{"formula": "near-interface dangling-bond defect on a Si atom bonded to three O atoms, in SiO2 on (001) silicon (model 2)", "case": "2.6 Å into the amorphous SiO2 from interface 1, total charge 0, reaction: Si-H + HF → Si-F + H2", "xc": "r2SCAN meta-GGA", "remark": "one path at one site in one model; not checked against measurements", "energy of the initial state relative to the neutral passivated site alone and HF in the gas [eV]": -0.26, "energy of the transition state relative to the neutral passivated site alone and HF in the gas [eV]": 1.26, "energy of the final state relative to the neutral passivated site alone and HF in the gas [eV]": -1.52, "reaction energy from separated reactants to separated products [eV]": -1.52}
{"formula": "a Ga dangling bond (backed by three N) near the interface of Al2O3 on Al0.25Ga0.75N(0001)", "case": "0.9 Å into the Al0.25Ga0.75N from interface 1, the Ga face, (0001), of Al0.25Ga0.75N against Al2O3, total charge 0, reaction: Ga-H + HF → Ga-F + H2", "xc": "r2SCAN+rVV10", "remark": "one path at one site in one model; an end point may not be fully relaxed; not checked against measurements", "energy of the initial state relative to the neutral passivated site alone and HF in the gas [eV]": 0.21, "energy of the transition state relative to the neutral passivated site alone and HF in the gas [eV]": 0.46, "reaction energy from separated reactants to separated products [eV]": -1.12}
{"formula": "Si dangling bond back-bonded to three Si atoms near the Si2N2O/Si(001) interface", "case": "1.0 Å into the Si from interface 2, total charge 0, reaction: Si-H + HF → Si-F + H2", "xc": "r2SCAN+rVV10", "remark": "one path at one site in one model; the bonds that change differ from those named; not checked against measurements", "energy of the initial state relative to the neutral passivated site alone and HF in the gas [eV]": 0.28, "energy of the transition state relative to the neutral passivated site alone and HF in the gas [eV]": 1.83, "energy of the final state relative to the neutral passivated site alone and HF in the gas [eV]": -0.26, "reaction energy from separated reactants to separated products [eV]": -0.91}
{"formula": "near-interface Si dangling-bond defect (two Ge neighbors, one Si neighbor) in HfO2/SiO2/strained Si0.75Ge0.25(001) (lattice-matched in plane to Si)", "case": "0.6 Å into the Si0.75Ge0.25 from interface 4, the lower (001) face of Si0.75Ge0.25 against SiO2, total charge 0, reaction: Si-H + HF → Si-F + H2", "xc": "RPBE", "remark": "one path at one site in one model; not checked against measurements", "energy of the initial state relative to the neutral passivated site alone and HF in the gas [eV]": 0.46, "energy of the transition state relative to the neutral passivated site alone and HF in the gas [eV]": 1.94, "reaction energy from separated reactants to separated products [eV]": -0.53}
{"formula": "Si4O5N2 on Si(001)", "case": "Si dangling bond (backed by three Si, a model of the Pb1 centre) near the interface, 1.0 Å into the Si from interface 2, total charge 0, reaction: Si-H + HF → Si-F + H2", "xc": "HSE06 hybrid DFT", "remark": "one path at one site in one model; not checked against measurements", "energy of the initial state relative to the neutral passivated site alone and HF in the gas [eV]": 0.48, "energy of the transition state relative to the neutral passivated site alone and HF in the gas [eV]": 1.90, "energy of the final state relative to the neutral passivated site alone and HF in the gas [eV]": 0.07, "reaction energy from separated reactants to separated products [eV]": -0.57}
{"formula": "Ga dangling bond back-bonded to three N atoms near the interface of Si3N4 on the polar faces of GaN", "case": "0.6 Å into the GaN from interface 1, the Ga face, (0001), of GaN against Si3N4, total charge 0, reaction: Ga-H + HF → Ga-F + H2", "xc": "HISS", "remark": "one path at one site in one model; the start is hardly a minimum; not checked against measurements", "energy of the initial state relative to the neutral passivated site alone and HF in the gas [eV]": 1.79}
{"formula": "threefold-coordinated Si atom with one dangling bond and three O neighbours, near the interface between SiO2 and Si0.75Ge0.25(001) strained to the Si lattice", "case": "3.6 Å into the amorphous SiO2 from interface 2, total charge 0, reaction: Si-H + HF → Si-F + H2", "xc": "r2SCAN meta-GGA", "remark": "one path at one site in one model; not checked against measurements", "energy of the initial state relative to the neutral passivated site alone and HF in the gas [eV]": -0.45, "energy of the transition state relative to the neutral passivated site alone and HF in the gas [eV]": 1.16, "reaction energy from separated reactants to separated products [eV]": -1.48}
{"formula": "As dangling bond with mixed Al/Ga/In back bonds (one of each) near the As-terminated In0.5Ga0.5As(001)/Al2O3 interface", "case": "1.0 Å into the In0.5Ga0.5As from interface 2, the lower As-terminated (001) face of In0.5Ga0.5As against Al2O3, total charge 0, reaction: As-H + HF → As-F + H2", "xc": "r2SCAN+rVV10", "remark": "one path at one site in one model; an end point may not be fully relaxed; the path dips below its start; not checked against measurements", "energy of the initial state relative to the neutral passivated site alone and HF in the gas [eV]": -0.28}
{"formula": "C dangling-bond center (C occupying an outermost-layer Si site, three back bonds to C) near the interface in model 4 of SiO2 on the (0001) and (000-1) faces of 4H-SiC", "case": "0.9 Å into the 4H-SiC from interface 1, the Si face, (0001), of 4H-SiC against SiO2, total charge 0, reaction: C-H + HF → C-F + H2", "xc": "r2SCAN+rVV10", "remark": "one path at one site in one model; an end point may not be fully relaxed; not checked against measurements", "energy of the initial state relative to the neutral passivated site alone and HF in the gas [eV]": -0.11, "energy of the final state relative to the neutral passivated site alone and HF in the gas [eV]": 0.85, "reaction energy from separated reactants to separated products [eV]": 0.77}
{"formula": "dangling bond on a silicon atom with two Si and one O nearest neighbors, in the vicinity of the interface of the Si(001)/SiO2/HfO2 stack", "case": "0.5 Å into the Si from interface 4, the lower (001) face of Si against SiO2, total charge 0, reaction: among the atoms of Si-H + HF, a step that breaks Si-H, O-H and Hf-F and forms Si-F, Hf-H and H-H", "xc": "HSE06 hybrid DFT", "remark": "one path at one site in one model; the start differs between HSE06 and r2SCAN; not checked against measurements", "energy of the initial state relative to the neutral passivated site alone and HF in the gas [eV]": -1.81}